Within LDA, BaCaPb2Sn4O12 [P4/mmm, tetragonal] (remark: doubtful: it includes the strain energy of another functional's geometry) is found to have an energy relative to the composition-weighted average of BaPbSn2O6 and CaPbSn2O6 in their P4/mmm forms of 3.311 meV atom⁻¹.